{"compound": "ThOs4P12", "space_group": "Im-3", "method": "r2SCAN shifted to the HSE06 gap", "direct absorption at 589 nm [per μm]": 11, "efficiency of an ideal solar cell 0.5 μm thick by direct absorption [%]": 8.6}